At the PBEsol on HSE06 geometries level, an interstitial N atom in bixbyite indium(III) oxide (charge +1, spin 1, about C1 symmetry, nucleus: In with 6 O at 2.07 to 2.25 Å, 2.94 Å from the atom with the most spin) (remark: the isotropic part lacks core polarization) shows an isotropic hyperfine coupling constant a_iso for ¹¹⁵In of 42.2 MHz and an anisotropic ¹¹⁵In hyperfine interaction constant b (A∥ = a + 2b) of 6.31 MHz.